compound & space group & method & electron band mass [m_e] \\
\hline
GaAl5Sb5As & Pmm2 & DFT-PBE & 0.08 \\